Computed values

compound	symmetry	system	functional	K vacancy migration barrier [eV]
AgF2K	I4_1/amd, No. 141	ion: K, by: vacancy, directions: 1	r2SCAN+rVV10 (on a learned potential's structures, which DFT didn't relax again where its forces were small, with any size correction from that potential's own relaxations)	0.40